First-principles data

* LuNiPb (P6_3mc, #186): PET-OMat-S (machine-learned potential) (remark: without LO-TO splitting) highest zone-center phonon 167 cm⁻¹
* Zr5Al2C2N (R-3m): PET-OMat-S (machine-learned potential) (remark: without LO-TO splitting) highest zone-center phonon 596 cm⁻¹
* Al6SbAs5 (R3, #146): MACE-MPA-0 (machine-learned potential) (remark: without LO-TO splitting) highest zone-center phonon 325 cm⁻¹
* Pd5Au (P4/mmm): PET-OMAD-S (machine-learned potential) (remark: without LO-TO splitting) highest zone-center phonon 223 cm⁻¹
* Al7P5Sb2 (R3m, #160): SevenNet-0 (machine-learned potential) (remark: without LO-TO splitting) highest zone-center phonon 421 cm⁻¹
* TiNiAgAl (F-43m, #216): HSE06 (remark: without LO-TO splitting) highest zone-center phonon 334 cm⁻¹
* NaNCO (R3m): PBEsol (remark: without LO-TO splitting) highest zone-center phonon 2268 cm⁻¹
* Zr2C3 (Cmcm): PBEsol (remark: without LO-TO splitting) highest zone-center phonon 1049 cm⁻¹
* Ba2Si3O8 (P21), -0.75% biaxial strain in the (001) plane: r²SCAN (remark: without LO-TO splitting) highest zone-center phonon 1165 cm⁻¹
* GdTiO3 (P63/mmc): MACE-MPA-0 (machine-learned potential) (remark: without LO-TO splitting) highest zone-center phonon 561 cm⁻¹
* MgNa2SnS4 (I-4): r²SCAN (remark: without LO-TO splitting) highest zone-center phonon 364 cm⁻¹
* Hf4SnS8Te2 (P3m1, #156): rVV10 (remark: without LO-TO splitting) highest zone-center phonon 312 cm⁻¹
* Mn4NiIr3 (I4/mmm, #139): PBEsol (remark: without LO-TO splitting) highest zone-center phonon 288 cm⁻¹
* NaAuSe (P63/mmc): LDA (remark: without LO-TO splitting) highest zone-center phonon 163 cm⁻¹
* Zr2Ti2BiSb (I4mm, #107): r²SCAN (remark: without LO-TO splitting) highest zone-center phonon 289 cm⁻¹
* C18H4Br4N4S4 (P-1): rVV10 (remark: without LO-TO splitting) highest zone-center phonon 3102 cm⁻¹
* ZnTaNi2 (P4/mmm): HSEsol (remark: without LO-TO splitting) highest zone-center phonon 252 cm⁻¹
* Sc4Pd3 (R-3m, #166): PBEsol (remark: without LO-TO splitting) highest zone-center phonon 243 cm⁻¹
* La3PtPd8 (R-3m, #166): PBEsol (remark: without LO-TO splitting) highest zone-center phonon 259 cm⁻¹
* MnIr3Ga4 (Im-3m, #229): PET-OMat-S (machine-learned potential) (remark: not the ground state; without LO-TO splitting) highest zone-center phonon 238 cm⁻¹
* CdMnAu2 (Fm-3m): SevenNet-l3i5 (machine-learned potential) (remark: without LO-TO splitting) highest zone-center phonon 131 cm⁻¹
* ZnSiSbP (I2_12_12_1, #24): MACE-MPA-0 (machine-learned potential) (remark: without LO-TO splitting) highest zone-center phonon 379 cm⁻¹
* C4F6 (R-3m, #166), (0001) biaxial strain, ε = +2%: rVV10 (remark: without LO-TO splitting) highest zone-center phonon 2316 cm⁻¹
* Ta2Nb3Ti2 (R-3m, #166): HSE06 (remark: without LO-TO splitting) highest zone-center phonon 223 cm⁻¹